First-principles data

Ti2In(11-20) surface (No. 194) (4.7 Å film) was studied in DFT (r2SCAN), where its surface energy equals 1.58 J m-2.
Within vdW-DF3-opt2, Sr2AgAl(010) surface (No. 11) (9.3 Å film) (remark: doubtful: it includes the strain energy of another functional's geometry) is found to have a surface energy of 0.68 J m-2.
SrLa4(101) surface (No. 139) (11.0 Å film) was studied in hybrid DFT (HSE06) (remark: doubtful: it includes the strain energy of another functional's geometry), where its surface energy equals 0.70 J m-2.
In3PSb2(11-20) surface (No. 164) (8.0 Å film) was studied in HISS (remark: doubtful: it includes the strain energy of another functional's geometry), where its surface energy equals 0.48 J m-2.